Simulation summary

crystal & space group & theory & modulus of elasticity in shear [GPa] & elastic modulus [GPa] \\
\hline
MnIrBe₂ intermetallic & Fm-3m, #225 & r²SCAN & 115 & 287 \\